PbLaO2Cl (P2_1/m) by DFT (PBEsol) (remark: without LO-TO splitting) → top optical phonon 465 cm-1
In3NiPd (P-3m1) by PET-OMat-S (machine-learned potential) (remark: without LO-TO splitting) → top optical phonon 206 cm-1
AlNi2P (P2_1/c) by MACE-MPA-0 (machine-learned potential) (remark: without LO-TO splitting) → top optical phonon 386 cm-1
Nb2ScB6 (P6/mmm) by PET-MAD-S 1.6 (machine-learned potential) (remark: without LO-TO splitting) → top optical phonon 764 cm-1
Nb3HfCN2 (Imm2) by DFT (PBEsol) (remark: without LO-TO splitting) → top optical phonon 665 cm-1
Bi2RhY (P4/nmm) by PET-MAD-S 1.6 (machine-learned potential) (remark: without LO-TO splitting) → top optical phonon 145 cm-1
RhMnSrGe2 (I-4m2) by DFT (PBEsol) (remark: without LO-TO splitting) → top optical phonon 261 cm-1
ZnAg2CaF8 (C2/m) by PET-MAD-S 1.6 (machine-learned potential) (remark: without LO-TO splitting) → top optical phonon 478 cm-1
MnNi2Ga3 (P4/mmm) by DFT (PBEsol) (remark: without LO-TO splitting) → top optical phonon 261 cm-1
SnNi2Sb (Pbcm) by DFT (PBEsol) (remark: without LO-TO splitting) → top optical phonon 283 cm-1
Sr2Pd (I4/mcm) by DFT (PBEsol) (remark: without LO-TO splitting) → top optical phonon 135 cm-1
NbTaN2 (Imm2) by DFT (PBEsol) (remark: without LO-TO splitting) → top optical phonon 595 cm-1
NiCoTa (I4mm) by DFT (PBEsol) (remark: without LO-TO splitting) → top optical phonon 250 cm-1
LuYS3 (Cmcm) by PET-MAD-S 1.6 (machine-learned potential) (remark: without LO-TO splitting) → top optical phonon 350 cm-1
In5ZnRh2 (P4_2/m) by PET-OMAD-S (machine-learned potential) (remark: without LO-TO splitting) → top optical phonon 250 cm-1
NiRuW2 (I4/mmm) by MACE-MPA-0 (machine-learned potential) (remark: without LO-TO splitting) → top optical phonon 209 cm-1
ZnHg2Cd2S5 (I-4m2) by Stillinger-Weber (force field) (remark: without LO-TO splitting) → top optical phonon 429 cm-1
CoCuSnBi (P3m1) by SevenNet-l3i5 (machine-learned potential) (remark: without LO-TO splitting) → top optical phonon 225 cm-1
In3PdRu2Sc3 (P-62m) by DFT (PBEsol) (remark: without LO-TO splitting) → top optical phonon 236 cm-1
TlGeSbBr6 (P312) by DFT (PBEsol) (remark: without LO-TO splitting) → top optical phonon 178 cm-1
SrPtAl2Si (I4mm) by PET-OMAD-S (machine-learned potential) (remark: without LO-TO splitting) → top optical phonon 335 cm-1
Pd4InSb3 (Imm2) by MACE-MPA-0 (machine-learned potential) (remark: without LO-TO splitting) → top optical phonon 182 cm-1
PtCo5Mn6 (Immm) by DFT (PBEsol) (remark: without LO-TO splitting) → top optical phonon 308 cm-1
BeCd2O3 (Cmc21) by SevenNet-l3i5 (machine-learned potential) (remark: without LO-TO splitting) → top optical phonon 717 cm-1
WSiC2 (R3m) by PET-OMat-S (machine-learned potential) (remark: without LO-TO splitting) → top optical phonon 760 cm-1
Sn6V6Hf (P6/mmm) by PET-MAD-S 1.6 (machine-learned potential) (remark: without LO-TO splitting) → top optical phonon 293 cm-1
Ni4Ta3 (I4/mmm) by MACE-MPA-0 (machine-learned potential) (remark: without LO-TO splitting) → top optical phonon 187 cm-1
PtRu5 (P-6m2) by DFT (PBEsol) (remark: without LO-TO splitting) → top optical phonon 270 cm-1
TiK2F5 (Immm) by DFT (PBEsol) (remark: without LO-TO splitting) → top optical phonon 507 cm-1
SrPdTe (P-6m2) by PET-MAD-S 1.6 (machine-learned potential) (remark: without LO-TO splitting) → top optical phonon 172 cm-1
CsZnInCl6 (P312) by PET-OMat-S (machine-learned potential) (remark: without LO-TO splitting) → top optical phonon 258 cm-1
Ta3Mo2 (I4/mmm) by EAM (force field) (remark: without LO-TO splitting) → top optical phonon 203 cm-1